Calculated properties

When a neutral P vacancy defect (next to 2 B) in GaB3N2P2 (Cm, monoclinic) (32-atom cell, from the pure elements) is calculated with MS-B86bl (remark: doubtful: it includes the strain energy of another functional's geometry), the E_form is 1.37 eV. When a neutral P-on-In antisite (next to 2 N) in In4NPAs2 (Pmm2) (32-atom cell, from the pure elements) is calculated with PET-OMat-S+D3(BJ) (machine-learned potential), the E_form is 1.05 eV. We ran MS0 on a neutral Se-on-P antisite in SrLaPSe (R3m) (28-atom cell, from the pure elements) (remark: doubtful: it includes the strain energy of another functional's geometry) and found that its E_form is -1.18 eV. We ran r2SCAN on a neutral Al-on-As antisite in Ga3AlAs2Sb2 (Cmm2) (32-atom cell, from the pure elements) and found that its E_form is 2.40 eV. When a neutral O vacancy defect (next to 1 Na and 3 Zn) in Zn3NaKO4 (Cm, monoclinic) (27-atom cell, from the pure elements) is calculated with SevenNet-0+D3(BJ) (machine-learned potential), the E_form is 4.05 eV. When a neutral native Cl interstitial in PbLa2Cl2 (P-3m1, trigonal) (30-atom cell, from the pure elements) is calculated with r2SCAN+rVV10, the E_form is -2.38 eV. When a neutral Pd-on-Br antisite defect in PdK5O2Br (P4/mmm, tetragonal) (36-atom cell, from the pure elements) is calculated with HSE06 (remark: doubtful: it includes the strain energy of another functional's geometry), the E_form is 4.71 eV. We ran r2SCAN on a neutral Al vacancy defect (site 3 of 4) in Al4GaScN6 (P3m1, trigonal) (36-atom cell, from the pure elements) and found that its E_form is 9.45 eV.